RPBE//rev-vdW-DF2 predicts that the dissociation of adsorbed CH₃CH₂CH₂CH₃ into adsorbed CH₃CH₂CH₂CH₂ and H on Ru(101̄5) has a saddle-point energy with respect to the gaseous reactant of 0.90 eV.
RPBE//rev-vdW-DF2 gives the dissociation of cyclo[CH(CH₂CH₃)CH₂CH₂CH₂CH₂]* into cyclo[C(CH₂CH₃)CH₂CH₂CH₂CH₂]* and H* on the Si-terminated IrSi(011) surface (axes b < a < c) a saddle-point energy with respect to the gaseous reactant of 1.93 eV.
r²SCAN+rVV10//rev-vdW-DF2 gives the dissociation of adsorbed AlH₂I into adsorbed AlH₂ and I on Mo(110) (remark: the same calculation in rev-vdW-DF2 missed its lab check) a saddle-point energy with respect to the gaseous reactant of -4.09 eV.
optB88-vdW//rev-vdW-DF2 predicts that the reaction Cu(acac)2* → Cu(acac)* + acac* on Al-terminated θ-CuAl2(001) precovered with 2.7 CH3CH(CH2)CH3 per nm² (1.83 nm² cell, acac: acetylacetonate) (remark: the same calculation in rev-vdW-DF2 missed its lab check on clean surfaces' barriers; the surface itself rearranges; the layer rearranges into a higher form than its reference, and a lower one may exist; the search may have missed a lower arrangement of the layer) has a saddle-point energy with respect to the gaseous reactant of -4.58 eV.
r²SCAN+rVV10//rev-vdW-DF2 gives breakdown of (CH₃)₂NNH₂* into N(CH₃)₂* and NH₂* on an Ir(111) surface carrying a preadsorbed F layer of 11.6 atoms per nm² (periodic surface cell of 1.03 square nanometres) (remark: the same calculation in rev-vdW-DF2 missed its lab check on clean surfaces' barriers; any barrier to entering the layer is left out) a saddle-point energy with respect to the gaseous reactant of -3.53 eV.
RPBE//rev-vdW-DF2 predicts that the reaction RhCp(CO)2* → RhCp(CO)* + CO* on Rh(111) precovered with 1.3 (Cp) per nm² (1.57 nm² cell) has a saddle-point energy with respect to the gaseous reactant of -1.24 eV.